Calculated properties

When CuI (F-43m) is measured, the density is 5.63 g/cm³ (298 K) and the cohesive energy is 2.66 eV per atom (heats of formation). When γ-copper iodide (F4̄3m, No. 216) is calculated with r2SCAN+rVV10, the theoretical density is 5.91 g/cm3, the signed distance to the hull of all other phases (positive above) is 26 meV per atom and the crystal binding energy relative to isolated atoms is 2.96 eV atom⁻¹.
When MgV₂N₃ (P6₃/mcm, No. 193) (double counting: following, bands: r2scan, kelvin: 600, wavelength: 5000) is calculated with r2SCAN+DMFT at 600 K with no U on the anions, paramagnetic, from the conductivity under 0.5 eV, the DMFT plasma energy from the partial conductivity sum rule with a cutoff of 0.5 eV is 2.46 eV.
When Mg₁₉Zn₈N₁₈ (I4/mmm, No. 139) is calculated with r²SCAN, the formation energy is -0.68 eV atom⁻¹.
We ran r2SCAN+D4 on LiAgSe (P4/mmm, No. 123) and found that its magnetic moment is 0.00 Bohr magnetons per atom.
We ran r²SCAN on the (11-20) surface of AlSi2As (R3m) and found that its E_surf is 1.19 J/m².
We ran r²SCAN on SnGeTe2 (Cm) and found that its cell volume per atom is 30.7 Å^3/atom.
We ran r²SCAN on Cs₄TiSiAs₄ (I222, No. 23) and found that its bulk modulus B is 19 GPa.
We ran r2SCAN+rVV10 on the (211) surface of Ag3Ge5P6 (I-43m) (remark: may be polar) and found that its E_surf is 1.07 J/m².
We ran r²SCAN on CuAl4 (P4/nmm) and found that its formation energy is -0.09 eV atom⁻¹.
When NaInSnP₂ (R3m, No. 160) (temperature: 300, mass of: Na, mass: 1.0) is calculated with Boltzmann equation in r2SCAN+rVV10, with Na's mass set to 1, the directionally averaged κL at 300 K from the r2SCAN phonon BTE with one element's mass altered is 8.38 W/m-K, the lattice thermal conductivity along the most conductive direction at 300 K (BTE, r2SCAN, atomic mass of one element changed) is 10.77 W/m-K, the lattice thermal conductivity along the least conductive direction at 300 K (BTE, r2SCAN, one element's atomic mass modified) is 3.60 W/m-K, the lattice thermal conductivity anisotropy κ_max/κ_min at 300 K with one element's mass changed (BTE, r2SCAN) is 2.99, the isotopically pure average lattice thermal conductivity at 300 K (r2SCAN, BTE, one element's mass changed) is 8.68 W/m-K and the average frequency-normalised phonon broadening at 300 K from Boltzmann transport in r2SCAN with a modified mass for one element is 2.02 %.
When MoBO₃ (P6̄2c, No. 190) is calculated with r²SCAN, the formation energy is -2.13 eV atom⁻¹.
We ran r2SCAN+U on nickel sesquioxide (Ni₂O₃) (P2/m, No. 10) and found that its calculated smallest direct gap is 1.21 eV.